Calculated properties

monoclinic Cs₂CaThTe₄ in P2/m | r2SCAN+rVV10 | average on-site harmonic force constant for cesium 28 N/m | average on-site harmonic force constant for calcium 59 N/m | average on-site harmonic force constant for thorium 131 N/m | average on-site harmonic force constant for tellurium 67 N/m
cubic La₆Ni₆P₁₇ in I4̄3m | DFT-r2SCAN | average on-site harmonic force constant for lanthanum 97 N/m | average on-site harmonic force constant for nickel 184 N/m | average on-site harmonic force constant for phosphorus 180 N/m